First-principles data

Formula	Symmetry	System	Theory	Remark	Result
ferroelectric orthorhombic hafnium oxide	-	complex of substitutional Sr on the Hf site and substitutional F on the O site, 0 charge state, spin-1/2, at the O site with 3 Hf neighbors at an average distance of 2.10 Å, near-C1 symmetry	HSE06	this charge is never the stable one; the electron may be partly the host's own	net spin on all the F atoms 0.00 electrons; net spin on all the Hf atoms -0.02 electrons; net spin on all the O atoms 1.00 electrons; net spin on all the Sr atoms 0.02 electrons
α-quartz GeO2	P3121	F on O's site next to F on O's site, charge -1, spin 1/2, about C1 symmetry	PBEsol on HSE06 geometries	this charge is never the stable one	net spin on all the F atoms 0.05 electrons; net spin on all the Ge atoms 0.58 electrons; net spin on all the O atoms 0.36 electrons
ZrSiO4	I41/amd	F on O's site next to a vacancy of Si, charge 0, spin 1/2, about Cs symmetry	PBEsol on HSE06 geometries	-	net spin on all the F atoms 0.00 electrons; net spin on all the O atoms 1.02 electrons; net spin on all the Si atoms 0.00 electrons; net spin on all the Zr atoms -0.02 electrons
c-silicon	-	complex of a F interstitial defect and a Se substitutional, charge state 0, total spin 1/2, point group approx. Cs	DD-PBE0 on HSE06 geometries	probably depends on the cell's size; sensitive to the k-mesh	net spin on all the F atoms 0.01 electrons; net spin on all the Se atoms 0.03 electrons; net spin on all the Si atoms 0.95 electrons
bixbyite indium oxide	-	complex of a F interstitial defect and substitutional Hf on the In site, +1 charge state, spin-1/2, at the In site with 6 O neighbors at an average distance of 2.19 Å, near-C1 symmetry	r2SCAN on HSE06 geometries	a lower, rearranged state exists	net spin on all the F atoms 0.08 electrons; net spin on all the Hf atoms -0.01 electrons; net spin on all the In atoms -0.01 electrons; net spin on all the O atoms 0.95 electrons